Computed values

Compound, Space group, System, Method, Remark, Result
monoclinic Ca2Mn2SbAsH2, "P2_1/m, #11", 2 + 2 superlattice, SevenNet-l3i5 (machine-learned potential), not the ground state, "modulus of rigidity (Hill average) 15.04 GPa; E_Hill 37.96 GPa; ν_VRH 0.262; speed of sound (longitudinal, polycrystalline) 3.238 km/s; transverse acoustic velocity v_T in polycrystalline form 1.839 km/s; Debye temperature Θ_D from the average sound velocity 231.7 K"
orthorhombic tin molybdenum tungsten oxide Sn2MoWO8, "Imm2, #44", 1 + 1 superlattice, DFT-r2SCAN, -, strong-absorption onset (α = 10 μm⁻¹) 1.088 eV; optical reflectivity at a wavelength of 589 nm 10.45 %; refractive index at a wavelength of 589 nm 1.944; imaginary part of the refractive index at 589 nm 0.123; refractive index at a wavelength of 193 nm 2.124; imaginary part of the refractive index at 193 nm 0.869
hexagonal NbMoRu2Co2 intermetallic, "P-6m2, #187", 1 + 1 superlattice, DFT (LDA), -, enthalpy of formation -0.17 eV atom⁻¹
monoclinic sodium indium arsenide NaInAs, "C2/m, #12", -, DFT-r2SCAN, -, average electron effective mass 0.12 m₀